Simulation summary

According to rev-vdW-DF2, Ru(CO)4 adsorbed on Ru/Si-terminated CsCl-type RuSi(110) precovered with 6.2 CH3 per nm² (slab area 0.97 × 10⁻¹⁴ cm² per cell) (remark: the surface itself rearranges; an adsorbed state may be short-lived) has a q_Bader(ads) of -0.61 e, an adsorption-induced work function change of 0.29 eV and a largest harmonic frequency of the adsorbed species of 1993 cm-1.
At the r2SCAN+rVV10 level, the reaction AsH3(g) + Cl* → AsH2* + HCl(g) (exchange with a surface group; the molecule's H atom bonds to the surface group's Cl atom, and the rest of the molecule stays on the surface) at a surface Ga atom on otherwise bare GaP(110) surface (adsorbate on an adjacent P: H, cell area: 1.25 nm²) shows a ΔZPE (adsorbed reactants → transition state) of -0.04 eV, a change in zero-point energy from the separated reactants to the transition state of 0.03 eV, a zero-point correction to the adsorption energy of the unreacted molecule of 0.07 eV and a zero-point energy correction to the reaction energy (separated reactants to separated products) of -0.02 eV.
At the HSE06 on r2SCAN geometries level, an In atom (bonded to 6 O at 2.09 to 2.26 Å) in amorphous indium gallium zinc oxide with an atomic ratio of In:Ga:Zn = 5:1:6 (defect-free, melt-quenched sample 7) (remark: such values missed their lab check, which had only other elements; a learned potential made the glass) shows a ¹¹⁵In NMR quadrupolar coupling parameter C_Q of 127 MHz.
According to r2SCAN, a Zn atom (bonded to 4 O at 1.93 to 1.96 Å) in amorphous Ga-Zn mixed oxide with a molar Ga-to-Zn ratio of 1:2 (defect-free, melt-quenched sample 7) (remark: such values missed their lab check; a learned potential made the glass) has a nuclear quadrupole coupling constant C_Q of ⁶⁷Zn of 8.5 MHz and a quadrupolar asymmetry of 0.21.
According to r2SCAN ΔSCF on HSE06 geometries, a Zr atom (bonded to 6 O at 1.94 to 2.64 Å; 2.1 Å from the defect's centre; 4.6 Å into the amorphous ZrO2 from the interface) at an O vacancy (charge +1; spin moment 1 μB; 5.7 Å into the amorphous ZrO2 from the interface) in a stack of amorphous ZrO2 on amorphous Al2O3 (remark: atoms' shifts narrowly missed their lab check; one small model of the interface; the mean of any spin-split line; includes a move of the unpaired electrons, which photoemission may not show) has a Zr 3d core-electron binding energy shift (ΔCEBE), zeroed at the interior average of the amorphous ZrO2 film without the defect of -0.38 eV.
At the HSE06 level, the hafnium–oxygen complex (Hf_Si–O_i) in beta-trisilicon tetranitride (charge -1, spin 1/2, about C1 symmetry, nucleus: Hf with 4 N at 1.99 to 2.08 Å and 1 O at 2.04 Å, part of the defect, 2.04 Å from the atom with the most spin) (remark: this charge is never the stable one) shows an integrated spin magnetization in the atom's Voronoi volume of -0.013 electrons, a net s-electron spin within the atom's projector augmented-wave sphere of -0.001 electrons and a d-projected spin magnetization within the atom's PAW sphere of -0.013 electrons.
According to rev-vdW-DF2, a bilayer of SnSSe (S-Sn-Se from the bottom) on HfSe2 midway between AbC AbC and AbC BcA stacking (sites lettered from the bottom, anions in capitals, strained to a common lattice) (remark: not checked against measurements) has a potential step (top vacuum minus bottom vacuum) of 228.5 mV.
According to RPBE//r2SCAN+rVV10, the reaction Hf* + 4 F* + 3 CH3OH(g) → Hf vacancy + HfF(OCH3)3(g) + 3 HF(g) at a top Hf atom (originally bonded to 6 F) on amorphous HfF4 (periodic surface cell, 1.39 nm² in area) (remark: r2SCAN+rVV10 missed its lab check on which materials etch; one site of one small amorphous model) has a ΔE_rxn per atom removed (overall reaction) of 2.19 eV.
At the ωB97M-V/C-PCM//B3LYP-D4 level, the oxidation of the Ge-Ge bond in the GeH2(OH)-GeH3 cluster (a model for germanium) by H2O2 in the presence of NH3 in aqueous medium (3 more H2O in the explicit shell, preassociated etchant at 1 mol/L, alternative to the lowest route, oxidation via several elementary steps) (remark: this method missed its lab check; ωB97M-V's barriers for Ge and SiGe are far above those from measured etch rates) shows a maximum Gibbs energy rise from the reactants or any minimum to a later transition state at 25 °C of 114.2 kJ mol⁻¹.
According to HSE06, Ge on P's site in zinc-blende InP (F-43m) (net spin 1 μB at charge 0 and 0 μB at charge -1) has a (0/-1) CTL above the VBM of 0.27 eV and a (0/-1) CTL below the CBM of 1.08 eV. In the lab, InP (F-43m) shows a defect level above the valence band of 210 meV (for Ge, acceptor, P site). In the lab, InP (zincblende, F-43m) shows a defect level above the valence band of 210 meV (for Ge, acceptor).
At the TASK on r2SCAN+rVV10 geometries level, a shorted capacitor of polar (Pca21) Hf0.5Zr0.5O2 (001) on Ti-ended TiN(111) and under Ir(111) (8 cation planes thick, ordered alloy, rock-salt TiN and fcc Ir strained to fit the film, abrupt single-domain model, polarization counted from cubic fluorite, at the top electrode) (remark: the same calculation in r2SCAN+rVV10 missed its lab check; the top electrode is strained by up to 6.9%; includes any change in the interface's bonding) shows an n-type SBH difference between polarization states (away from minus toward the electrode) of -0.95 eV.
At the DD-PBE0 on HSE06 geometries level, molybdenum in an interstitial position (Mo_i) in hexagonal gallium mononitride (charge +1, spin 1/2, about C3v symmetry, nucleus: Mo with 6 N at 2.25 to 2.36 Å and 6 Ga at 2.30 to 2.69 Å, part of the defect and with the most spin) shows an integrated spin magnetization in the atom's Voronoi volume of 0.766 electrons.
According to r2SCAN on HSE06 geometries, platinum on the gallium site (Pt_Ga) in zincblende gallium monoarsenide (charge -2, spin 1/2, about Cs symmetry, nucleus: As with 3 Ga at 2.40 to 2.43 Å and 1 Pt at 2.41 Å, 2.41 Å from the atom with the most spin, mean of 2 alike) has a quadrupole coupling constant e²qQ/h of ⁷⁵As of -61.1 MHz and an integrated spin magnetization in the atom's Voronoi volume of 0.043 electrons.
According to r2SCAN, Li-for-Nb substitution in amorphous Ni60Nb40 (mean value over the sites sampled) (remark: not checked against measurements; a learned potential made the glass; only 2 sites gave a value; sites were chosen for an easy hop of the host's atom) has an E_bind to an adjacent Nb vacancy (> 0 for attraction) of -0.09 eV and a vacancy exchange barrier with a neighboring Nb vacancy of 0.24 eV.
At the PBE0-D3(BJ)/SMD//B3LYP-D4 level, the wet-etch step in which aqueous OH⁻ breaks the Zr-O bond of the ZrO2 cluster model Zr(OH)3-OZr(OH)3 (reactants plus 2 explicit H2O, etchant conc. 1 M, hydrolysis route) (remark: this method missed its lab check; the change with temperature is unreliable; the metal has fewer neighbors than in many solids, so may react far more easily than its film; the metal may hold too few waters; ωB97M-V's barriers on metals are below measured ones; forms with a further bridge, which can be much lower, were left out) shows a common logarithm of the transition-state theory (TST) rate per bond per second in 1 molar etchant at 80 °C of 6.6.
According to RPBE//rev-vdW-DF2, SiHCl3* → SiHCl2* + Cl* on Ni/Si-terminated NiSi(111) with 1.9 EtCp/nm² preadsorbed (slab area 1.54 × 10⁻¹⁴ cm² per cell) (remark: the layer rearranges into a higher form than its reference, and a lower one may exist) has an Ea of the reverse step, with the products adsorbed apart as the reference of 2.77 eV and a TS energy vs. gas-phase reactant of 1.70 eV.
According to r2SCAN with half a core hole, an O atom (neighbours Ga at 1.84 Å (which has 4 O), Ga at 1.88 Å (5 O), Ga at 1.93 Å (5 O)) in amorphous In-Ga-Zn oxide (In:Ga:Zn = 1:4:1) (defect-free, quenched sample 8, 1 eV broadening, energy scale calibrated to ZnO's measured peak) (remark: such values missed their lab check; a learned potential made the glass) has an O K-edge onset energy (σ = 0.25 Mb) of 533.14 eV, an absorption-weighted mean photon energy ⟨E⟩ at the O K edge from 528 to 548 eV of 539.60 eV, a photon energy of the 1st of 4 absorption maxima at the oxygen K edge of 535.5 eV, a position of the 2nd of 4 oxygen K-edge absorption peaks of 538.4 eV, a hν at O K-edge XAS peak 3 of 4 of 539.9 eV and an energy of the 4th of 4 peaks in the oxygen K-edge X-ray absorption spectrum of 543.9 eV.
At the HSE06 level, a Si vacancy near the interface of SiO2 on the polar faces of 4H-SiC (model 3) (in 4H-SiC, 5.8 Å from interface 1 on the Si face (0001) facing SiO2, bonded to 4 C) (remark: one site in one model; this method missed its lab check) shows a vertical charge transition level (charge -1 to -2) above the valence-band maximum of 4H-SiC of 2.88 eV, an energy gained by relaxing the defect in charge state -2 from the geometry of charge state -1 of 0.38 eV, a vertical charge transition level (charge -2 to -1) above the valence-band maximum of 4H-SiC of 2.13 eV, an energy gained by relaxing the defect in charge state -1 from the geometry of charge state -2 of 0.37 eV and a ΔQ between the relaxed geometries of charge states -1 and -2 of 1.0 amu^½ Å.
At the LAK on r2SCAN geometries level, an O atom (neighbours In at 2.05 Å (which has 4 O), In at 2.15 Å (5 O), In at 2.25 Å (5 O), In at 2.38 Å (6 O); 2.63 Å from the defect) at an O vacancy (charge +2; the missing O was bonded to 2 In and 2 Zn; nearest metals Zn at 2.3 Å, In at 2.4 Å, In at 2.4 Å, Zn at 2.7 Å and In at 3.8 Å) in amorphous In-Zn mixed oxide with a molar In-to-Zn ratio of 5:1 (remark: such values missed their lab check; a learned potential made the glass) shows a ¹⁷O quadrupolar coupling constant C_Q of -1.76 MHz and a quadrupolar asymmetry of 0.67.
According to rev-vdW-DF2, CuCl adsorbed on the C2H5-precovered Al-terminated θ-CuAl2(001) surface (6.2 C2H5/nm²) (slab area 1.46 × 10⁻¹⁴ cm² per cell) (remark: this method missed its lab check on clean surfaces; the surface itself rearranges; the layer has a lower arrangement that the search missed) has an adsorption energy E_ads (negative = bound) of -2.57 eV.
According to HSE06 + transition-state theory with a kT/h prefactor, near-interface O vacancy in HfSiO4/Si(001) (0.4 Å into the amorphous HfSiO4 from interface 1, the upper (001) face of Si against HfSiO4, total charge +2, reaction: H in the O vacancy + H on a nearby anion → the vacancy + H2) (remark: one path at one site in one model; not checked against measurements) has a log10(k_rev/s⁻¹) with zero-point energy correction at 125 °C of 4.9 and a log10(k_rev/s⁻¹) with zero-point energy correction at 400 °C of 8.4.
According to LAK on r2SCAN geometries, an O atom (neighbours Ga at 2.01 Å (which has 4 O), In at 2.08 Å (3 O), In at 2.16 Å (5 O), In at 2.16 Å (5 O); 4.01 Å from the defect) at an O vacancy holding one H (charge 0; as H on metal; the missing O was bonded to 2 In, 1 Ga and 1 Zn; nearest metals Ga at 1.8 Å, In at 2.0 Å, In at 2.5 Å, Zn at 2.6 Å and In at 3.2 Å) in low-density a-InGaZnO4 (ρ = 5.53 g/cm³) (remark: not checked against measurements; a learned potential made the glass; this form is never the stable one in HSE06) has an oxygen-17 isotropic hyperfine coupling (HFC) of -64.5 MHz, a principal ¹⁷O HFCC (smallest in magnitude) of -51.1 MHz, an intermediate-magnitude principal value of the ¹⁷O hyperfine tensor of -51.2 MHz and an oxygen-17 principal hyperfine parameter A of largest magnitude of -91.2 MHz.
At the r2SCAN level, a Ga atom (bonded to 6 O; 3.94 Å from the defect) at interstitial H (charge -1; as H on metal; nearest metals Ga at 1.7 Å, Ga at 1.8 Å, Ga at 2.6 Å, Ga at 2.9 Å and Ga at 3.2 Å) in amorphous Ga2O3 (remark: such values missed their lab check; a learned potential made the glass; usually not the lowest form at this charge) shows a gallium-71 quadrupolar coupling C_Q of -20.9 MHz and a quadrupolar asymmetry of 0.81.
According to r2SCAN with a full core hole, an O atom (of a hydroxyl; neighbours Ga at 1.86 Å (which has 5 O), Ga at 1.94 Å (5 O); H at 0.997 Å; 1.0 Å from the defect) at interstitial H (charge +1; as a hydroxyl; nearest metals Ga at 2.3 Å, Ga at 2.3 Å, Ga at 2.5 Å, Ga at 3.3 Å and Ga at 3.3 Å) in amorphous Ga-Zn mixed oxide with a molar Ga-to-Zn ratio of 5:1 (remark: such values missed their lab check; a learned potential made the glass) has an E_onset(with defect) − E_onset(without defect) for the same atom's O K-edge absorption of 1.59 eV and a defect-induced shift of the same atom's O K-edge absorption centroid of 1.13 eV.
At the LDA on r2SCAN+rVV10 geometries level, a slab model of the orthorhombic Pca21 ZrO2 (101) surface (free-standing, 7 cation layers) (polar along c, both faces bare) (remark: not checked against measurements; it may have no barrier to the lower form; only metastable) shows an E_vac(P+ face) − E_vac(P− face) of -1.67 eV.
At the optB88-vdW//rev-vdW-DF2 level, the step CH3OH* → CH3* + OH* on the (111) surface of rhodium precovered with 1.9 (EtCp) per nm² (slab area 1.57 × 10⁻¹⁴ cm² per cell) (remark: the same calculation in rev-vdW-DF2 missed its lab check on clean surfaces' barriers) shows an activation energy (Ea) relative to the adsorbed reactant state of 2.09 eV, an Ea of the reverse step, with the products adsorbed apart as the reference of 2.22 eV and a TS energy vs. gas-phase reactant of 1.40 eV.
At the r2SCAN+rVV10 level, the band of the antisymmetric N-C stretch of CH3 bonded to N (the highest in wavenumber of 3 such; one mode per cell) at the reacting site after the step Hf(NMe2)4 → Hf(NMe2)3* + NMe2* on bare AlN(10-10) (0.9 nm² cell) (remark: not checked against measurements; the product may have lower forms) shows an integrated IR absorption intensity per cell, polarised along the surface normal of 14 km/mol.
At the r2SCAN + one-dimensional multiphonon theory with HSE06 coupling level, niobium on the magnesium site (Nb_Mg) in magnesium monoxide (#225) (spin-polarized, total moment 2 μB at charge state +1 and 3 μB at charge state 0) (remark: the carrier changes its orbital on the way; other routes probably dominate; such values missed their lab check badly, and real capture can be far faster) shows a σn (direct multiphonon, 300 K, q = +1) of 2e-20 cm².
According to r2SCAN+rVV10, Sc-doped tetragonal (P42/nmc) Hf0.5Zr0.5O2 with Sc on 12.5% of cation sites and compensating vacancies on 3.12% of O sites (Hf14Zr14Sc4O62 SQS supercell, one configuration, matched to the polar phase's (111) plane at -2% biaxial strain, own lowest-energy orientation) (remark: this method missed its lab check; the polar phase is strongly distorted) has an energy relative to the polar orthorhombic Pca2_1 film of -5.0 meV per formula unit.
According to r2SCAN+rVV10, a 6-atom Nb cluster on Ru(0001), with a full layer of H in fcc hollows (lowest form found, unreacted with the surface) (remark: this method missed its lab check; a larger cell may hold a lower, longer shape; rests on an intact structure that is metastable against reacting with the surface) has an average adatom–adatom binding energy per atom of the cluster, isolated-adatom reference (positive = attractive) of 0.28 eV, an adatom detachment energy (one atom, final state an isolated adatom) of 0.87 eV, a formation energy per atom relative to the bulk metal of 1.27 eV, a cohesive energy per atom of the adsorbed cluster, including its bonding to the surface, vs. free atoms (positive = bound) of 5.49 eV, a dissociation energy into adsorbed 4-atom and 2-atom clusters of 1.74 eV and a dissociation energy into adsorbed 3-atom and 3-atom clusters of 1.90 eV.
According to harmonic transition-state theory on rev-vdW-DF2, the splitting of surface-bound N(CH3)2 into adsorbed CH3NCH2 and one hydrogen adatom on the silicon-terminated (10-12) face of NbSi2 precovered with 5.9 nitrogen atoms per square nanometer (slab area 1.53 × 10⁻¹⁴ cm² per cell) (remark: this method missed its lab check on clean surfaces' barriers; the surface itself rearranges; the layer rearranges into a lower form than its reference; the layer has a lower arrangement that the search missed; the barrier may be too low, as DFT didn't follow the whole path) has a common logarithm of the rate constant of the back reaction in s⁻¹ per site, at 300 °C and unit coverages of 2.9.
According to B2GP-PLYP-D3(BJ)//ωB97X-D3(BJ), the gas-phase dissociative ionization e⁻ + Pt(MeCp)HMe2 → PtHMe2 + MeCp⁺ + 2 e⁻ (remark: not checked against measurements; a ground state's spin is unsure) has a 0 K thermochemical threshold energy of 11.52 eV.